Simulation summary

1. Bi3Cs3S3TeSe2 in #8: MACE-MPA-0 (machine-learned potential) bulk modulus B 31 GPa
2. Sn3TaS8 in #164: HSE06+D3(BJ) D(E) averaged from about 0.4 eV below to about 0.4 eV above EF 0.132 states/eV per atom